Calculated properties

optPBE-vdW predicts that TiPdNiAu in I-4m2, #119 has a ρ0λ within the basal plane of 15.90 10⁻¹⁶ Ω m² and a bulk resistivity × MFP, c direction of 13.02 10⁻¹⁶ Ω m². DFT (PBEsol) gives Hf2NbGe in P4/mmm a ρ0λ within the basal plane of 10.35 10⁻¹⁶ Ω m², an isotropic Poisson ratio (VRH) of 0.326, an isotropic aggregate VP of 4.243 km s⁻¹, a vt (polycrystal) of 2.155 km s⁻¹ and a Debye temperature (elastic) of 272.5 K. DFT (PBEsol) gives NiGaSb in R-3m a ρ0λ within the basal plane of 11.69 10⁻¹⁶ Ω m², a bulk resistivity × MFP, c direction of 10.25 10⁻¹⁶ Ω m², an isotropic Poisson ratio (VRH) of 0.369, an isotropic aggregate VP of 4.296 km s⁻¹, a vt (polycrystal) of 1.958 km s⁻¹ and a Debye temperature (elastic) of 252.4 K. DFT (PBEsol) predicts that Ta2SiP in P4mm, #99 (with the lattice vectors of W2SiP) has a ρ0λ within the basal plane of 9.456 10⁻¹⁶ Ω m² and a bulk resistivity × MFP, c direction of 23.46 10⁻¹⁶ Ω m². DFT (PBEsol) predicts that CaRu2Ga3 in P6/mmm, #191 has a ρ0λ within the basal plane of 28.73 10⁻¹⁶ Ω m², a bulk resistivity × MFP, c direction of 9.988 10⁻¹⁶ Ω m², an isotropic Poisson ratio (VRH) of 0.320, an isotropic aggregate VP of 5.043 km s⁻¹, a vt (polycrystal) of 2.592 km s⁻¹ and a Debye temperature (elastic) of 335.2 K. DFT (PBEsol) gives Ca4GeAs in P4/mmm a ρ0λ within the basal plane of 33.09 10⁻¹⁶ Ω m², a bulk resistivity × MFP, c direction of 25.30 10⁻¹⁶ Ω m², an isotropic Poisson ratio (VRH) of 0.247, an isotropic aggregate VP of 4.984 km s⁻¹, a vt (polycrystal) of 2.890 km s⁻¹ and a Debye temperature (elastic) of 311.9 K. vdW-DF2 gives Nb in Im-3m, #229 (uniaxial strain ε = +1.5% along [001]) a ρ0λ within the basal plane of 4.096 10⁻¹⁶ Ω m², a bulk resistivity × MFP, c direction of 4.174 10⁻¹⁶ Ω m², an E_strain of 1.700 meV atom⁻¹ and a uniaxial stress (+ tensile, − compressive) of 1.867 GPa. r2SCAN meta-GGA predicts that HfRh2Pd in P4/mmm, #123 has a ρ0λ within the basal plane of 7.968 10⁻¹⁶ Ω m² and a bulk resistivity × MFP, c direction of 9.233 10⁻¹⁶ Ω m². r2SCAN meta-GGA gives TiCu2Al in P4/mmm, #123 a ρ0λ within the basal plane of 11.71 10⁻¹⁶ Ω m² and a bulk resistivity × MFP, c direction of 5.608 10⁻¹⁶ Ω m². DFT (PBEsol) predicts that Pd2AuZn3 in P4/mmm has a ρ0λ within the basal plane of 10.87 10⁻¹⁶ Ω m², a bulk resistivity × MFP, c direction of 9.547 10⁻¹⁶ Ω m², an isotropic Poisson ratio (VRH) of 0.382, an isotropic aggregate VP of 4.239 km s⁻¹, a vt (polycrystal) of 1.855 km s⁻¹ and a Debye temperature (elastic) of 257.1 K. DFT (PBEsol) predicts that BaIrRhB2 in I-4m2 has a ρ0λ within the basal plane of 25.83 10⁻¹⁶ Ω m², an isotropic Poisson ratio (VRH) of 0.253, an isotropic aggregate VP of 4.566 km s⁻¹, a vt (polycrystal) of 2.625 km s⁻¹ and a Debye temperature (elastic) of 336.8 K. DFT (PBEsol) predicts that LuAu2AgGa2 in P-3m1, #164 has a ρ0λ within the basal plane of 10.83 10⁻¹⁶ Ω m², a bulk resistivity × MFP, c direction of 9.712 10⁻¹⁶ Ω m², an isotropic Poisson ratio (VRH) of 0.359, an isotropic aggregate VP of 3.513 km s⁻¹, a vt (polycrystal) of 1.650 km s⁻¹ and a Debye temperature (elastic) of 211.3 K. DFT (PBEsol) gives SrAgPtSi2 in I-4m2, #119 a ρ0λ within the basal plane of 13.94 10⁻¹⁶ Ω m², a bulk resistivity × MFP, c direction of 11.56 10⁻¹⁶ Ω m², an isotropic Poisson ratio (VRH) of 0.296, an isotropic aggregate VP of 4.635 km s⁻¹, a vt (polycrystal) of 2.493 km s⁻¹ and a Debye temperature (elastic) of 312.3 K. r2SCAN meta-GGA predicts that YAlGa in P-6m2, #187 has a ρ0λ within the basal plane of 16.27 10⁻¹⁶ Ω m² and a bulk resistivity × MFP, c direction of 11.26 10⁻¹⁶ Ω m². DFT (PBEsol) gives WC-type MoP (+0.5% (0001) biaxial strain) a ρ0λ within the basal plane of 12.48 10⁻¹⁶ Ω m², a bulk resistivity × MFP, c direction of 9.010 10⁻¹⁶ Ω m², an E_strain of 0.888 meV atom⁻¹ and an avg. in-plane stress (+ = tension) of 1.953 GPa. r2SCAN meta-GGA gives LaPd2Ga in R-3m a ρ0λ within the basal plane of 9.891 10⁻¹⁶ Ω m² and a bulk resistivity × MFP, c direction of 18.77 10⁻¹⁶ Ω m². r2SCAN meta-GGA predicts that SrPd2In in R-3m, #166 has a ρ0λ within the basal plane of 9.421 10⁻¹⁶ Ω m² and a bulk resistivity × MFP, c direction of 23.99 10⁻¹⁶ Ω m². DFT (PBEsol) gives Hf4GaP in I422, #97 a ρ0λ within the basal plane of 26.16 10⁻¹⁶ Ω m², a bulk resistivity × MFP, c direction of 12.12 10⁻¹⁶ Ω m², an isotropic Poisson ratio (VRH) of 0.220, an isotropic aggregate VP of 4.730 km s⁻¹, a vt (polycrystal) of 2.834 km s⁻¹ and a Debye temperature (elastic) of 355.4 K. r2SCAN meta-GGA gives hcp Cd (external pressure of 6 GPa) (remark: doubtful: the k-mesh, or the interpolation on it, may be too coarse) a ρ0λ within the basal plane of 12.66 10⁻¹⁶ Ω m² and a bulk resistivity × MFP, c direction of 7.751 10⁻¹⁶ Ω m². DFT (PBEsol) gives TiPt2 in I4/mmm, #139 (with the lattice vectors of HfPt2) a ρ0λ within the basal plane of 11.32 10⁻¹⁶ Ω m² and a bulk resistivity × MFP, c direction of 17.86 10⁻¹⁶ Ω m². DFT (PBEsol) gives CaMgCu in P4/nmm, #129 a ρ0λ within the basal plane of 9.656 10⁻¹⁶ Ω m², a bulk resistivity × MFP, c direction of 16.94 10⁻¹⁶ Ω m², an isotropic Poisson ratio (VRH) of 0.292, an isotropic aggregate VP of 4.665 km s⁻¹, a vt (polycrystal) of 2.528 km s⁻¹ and a Debye temperature (elastic) of 297.7 K. r2SCAN meta-GGA gives ZrAuAl2 in P4/mmm, #123 (with the lattice vectors of ZrAuGa2) a ρ0λ within the basal plane of 14.29 10⁻¹⁶ Ω m² and a bulk resistivity × MFP, c direction of 11.18 10⁻¹⁶ Ω m². DFT (PBEsol) gives BaLuTe2 in P4/mmm, #123 (with the lattice vectors of BaLaTe2) a ρ0λ within the basal plane of 20.20 10⁻¹⁶ Ω m² and a bulk resistivity × MFP, c direction of 22.40 10⁻¹⁶ Ω m². r2SCAN meta-GGA predicts that Sc2InC in R-3m, #166 has a ρ0λ within the basal plane of 18.25 10⁻¹⁶ Ω m² and a bulk resistivity × MFP, c direction of 255.5 10⁻¹⁶ Ω m². r2SCAN meta-GGA gives TaAgAl in I4mm, #107 a ρ0λ within the basal plane of 14.51 10⁻¹⁶ Ω m² and a bulk resistivity × MFP, c direction of 15.81 10⁻¹⁶ Ω m². r²SCAN+rVV10 predicts that CoCuSn2 in P-3m1, #164 has a ρ0λ within the basal plane of 7.428 10⁻¹⁶ Ω m² and a bulk resistivity × MFP, c direction of 17.91 10⁻¹⁶ Ω m². DFT (PBEsol) gives MgYZn4 in P6/mmm, #191 a ρ0λ within the basal plane of 12.98 10⁻¹⁶ Ω m², a bulk resistivity × MFP, c direction of 9.043 10⁻¹⁶ Ω m², an isotropic Poisson ratio (VRH) of 0.279, an isotropic aggregate VP of 4.559 km s⁻¹, a vt (polycrystal) of 2.523 km s⁻¹ and a Debye temperature (elastic) of 321.0 K. r2SCAN meta-GGA predicts that HfZrCu2 in P4mm has a ρ0λ within the basal plane of 9.884 10⁻¹⁶ Ω m² and a bulk resistivity × MFP, c direction of 15.97 10⁻¹⁶ Ω m². r2SCAN meta-GGA gives MoPt in P4/mmm, #123 a ρ0λ within the basal plane of 6.235 10⁻¹⁶ Ω m² and a bulk resistivity × MFP, c direction of 9.171 10⁻¹⁶ Ω m². DFT (PBEsol) gives Cu2GaZn3 in P-4m2, #115 a ρ0λ within the basal plane of 7.231 10⁻¹⁶ Ω m², a bulk resistivity × MFP, c direction of 7.592 10⁻¹⁶ Ω m², an isotropic Poisson ratio (VRH) of 0.386, an isotropic aggregate VP of 4.178 km s⁻¹, a vt (polycrystal) of 1.801 km s⁻¹ and a Debye temperature (elastic) of 244.4 K. DFT (PBEsol) predicts that Zr2Ge in P4/nmm, #129 has a ρ0λ within the basal plane of 16.30 10⁻¹⁶ Ω m², a bulk resistivity × MFP, c direction of 17.36 10⁻¹⁶ Ω m² and an isotropic Poisson ratio (VRH) of 0.288. DFT (PBEsol) gives YCuAu2 in I4/mmm, #139 (with the lattice vectors of YPtAu2) a ρ0λ within the basal plane of 11.10 10⁻¹⁶ Ω m² and a bulk resistivity × MFP, c direction of 19.29 10⁻¹⁶ Ω m².